Simulation summary

With r2SCAN+rVV10, we obtain for a C substitutional on Te (CTe) in ZnTe a Bader charge of the C atom in charge state 0 of -0.93 e, a Bader charge of the C atom in charge state -1 of -1.28 e and a Bader charge of the C atom in charge state -2 of -1.32 e.
Calculations on the reaction N-H* + Ru(EtCp)2 → N-Ru(EtCp)* + EtCpH (Ru(EtCp)2 = bis(ethylcyclopentadienyl)ruthenium) at a full inhibitor layer of acetylacetone (enol) (bound by Hacac + NH2* → C5H7O2* + NH3; 3.4 per nm²) on a-Si₃N₄ with 4.3 NH₂/nm² and 4.3 NH/nm² (1.16 nm² periodic slab, gas held at 10 Pa) with transition-state theory on r2SCAN+rVV10 (remark: not checked against measurements; from a constrained structure, not a true saddle; its edge-sharing tetrahedra may be unusually reactive; one patch of a glass that a learned potential made; the final products' energy is unknown; the slab has a lower form; with estimated vibrations) yield a log₁₀ of the net reaction rate per surface site (s⁻¹) at 150 °C, side reactions ignored of -68.8, a log₁₀ of the net reaction rate per surface site (s⁻¹) at 250 °C, side reactions ignored of -56.0 and a log₁₀ of the net reaction rate per surface site (s⁻¹) at 350 °C, side reactions ignored of -47.2.
With r2SCAN, we obtain for H interstitial in amorphous In-Ga-Zn-O (In:Ga:Zn = 10:1:1) (model 6 (177 atoms/cell)) (remark: a learned potential made the glass; not checked against measurements; the RPA puts such levels lower in energy) a thermodynamic transition level (+1/-1) below E_C (most favorable site per charge state, only hydride configurations at q = -1) of -1.23 eV and a defect level +1/-1 below E_C (positive = below the CBM), with each charge state at its minimum-energy site of -1.23 eV.
Calculations on the H-loss channel forming GaH(PH₃)⁻ in DEA to gaseous GaH₂(PH₃) with CCSD(T)//ωB97X-D3(BJ) (remark: not checked against measurements) yield a reaction threshold energy from thermochemistry at 0 K of 1.75 eV.
Calculations on an ordered monolayer of the thiol C6H6S (R-SH → RS* + H*, R = phenyl, H* on a surface anion) on unfunctionalized Cu₂O(111) (3.23 molecules/nm², 1 per cell) with rev-vdW-DF2 (remark: not checked against measurements; a non-stoichiometric surface may be more stable; includes a rearrangement of the surface) yield an average reaction energy per adsorbate (uncoated surface and gas as reference, negative = favourable) of -2.11 eV and a monolayer formation energy per unit area from the uncoated surface and the gas (negative if favourable) of -6.8 eV/nm².
Calculations on the Cl-loss channel forming GeCl₂(OH)⁻ in DEA to gaseous GeCl₃(OH) with CCSD(T)//ωB97X-D3(BJ) (remark: not checked against measurements) yield a reaction threshold energy from thermochemistry at 0 K of 0.40 eV.
Calculations on the reaction Hf(OtBu)4 → C16H35HfO4* + H* (by C-H scission; Hf(OtBu)4 = tetrakis(tert-butoxo)hafnium) at a full inhibitor layer of 3-hexyne (bound by hexyne → C6H9* + ½ H2; 3.2 per nm²), less one molecule per cell, on pristine Ru(0001) (1.57 nm² periodic slab, gas held at 10 Pa) with transition-state theory on optB88-vdW//r2SCAN+rVV10 (remark: not checked against measurements; with estimated vibrations) yield an Arrhenius activation energy for reaction from the adsorbed state (250 °C) of 1.43 eV, a log10 of the surface reaction rate constant relative to the adsorbed state, k in s⁻¹, T = 250 °C of -2.4, a decadic logarithm of the reverse reaction rate constant, k in s⁻¹, at 250 °C of 5.6 and a log10 of the reactive sticking coefficient at 250 °C of -13.5.
Calculations on an O atom (bonded to 1 In, 1 Ga and 1 Zn; 2.29 Å from the defect) at interstitial H (charge -1; as a hydroxyl; nearest metals Ga at 2.5 Å, Ga at 2.7 Å, In at 2.7 Å, Zn at 2.7 Å and Ga at 2.8 Å) in InGaZnO₄ (amorphous) with HSE06 on r2SCAN geometries (remark: such values missed their lab check; a learned potential made the glass; it may ionize in a larger cell; metals trap two of the electrons, and in HSE06 such forms are almost never as stable as charge +1; includes a lasting rearrangement of the glass) yield a C_Q(¹⁷O) of 5.09 MHz.
With HSE06 (partly with r2SCAN force constants) + T-matrix and Boltzmann transport, we obtain for Hf on Al's site in zinc-blende AlAs (F-43m) (charge +1, no free-carrier scattering, 1e20 defects/cm³) (remark: the same calculation in r2SCAN missed its lab check on dopants that give free carriers; the defect's scattering is probably a little low) a mean phonon relaxation rate due to defect scattering at 0.5 THz of 0.11 ns⁻¹, a mean phonon relaxation rate due to defect scattering at 1 THz of 2.8 ns⁻¹, a mean phonon relaxation rate due to defect scattering at 1.5 THz of 65 ns⁻¹, a mean phonon relaxation rate due to defect scattering at 2 THz of 180 ns⁻¹, a mean phonon relaxation rate due to defect scattering at 3 THz of 73 ns⁻¹ and a mean phonon relaxation rate due to defect scattering at 4 THz of 62 ns⁻¹.
With PBE0-D3(BJ)//ωB97X-D3(BJ), we obtain for gaseous TeOF3 (name: trifluorooxotellurium) (remark: not checked against measurements) a vertical ionization energy of 12.38 eV, a vertical electron affinity of 3.53 eV and a VDE of the anion of 5.27 eV.
With optB88-vdW//r2SCAN+rVV10, we obtain for the reaction HfCl4 → HfCl3* + Cl* on bare Cu(100) (1.01 nm² cell) (remark: not checked against measurements) a ΔE_r for forming the adsorbed products from the non-interacting reactants of -0.94 eV.
With LAK with a full core hole on r2SCAN geometries, we obtain for an O atom (neighbours Ga at 1.80 Å (which has 4 O), Ga at 1.82 Å (4 O), Ga at 2.34 Å (4 O); 3.01 Å from the defect) at an O vacancy (charge 0; the missing O was bonded to 3 Ga; nearest metals Ga at 1.1 Å, Ga at 1.7 Å, Ga at 2.6 Å, Ga at 3.1 Å and Ga at 3.5 Å) in amorphous Ga2O3 (remark: such values missed their lab check; a learned potential made the glass) an O K-edge onset energy relative to that of the same atom in the defect-free cell of -0.80 eV and an O K-edge absorption centroid shift relative to the same atom without the defect of -0.33 eV.